DFT results

tetragonal NiAgCu₂Al₂(110) slab (space group P4mm, No. 99), d_slab = 8.6 Å by GGA-PBE -> work function 4.64 eV
TaNI (space group P3m1), sheet, 2 layers by PBE+D3(BJ) (remark: doubtful) -> work function 3.31 eV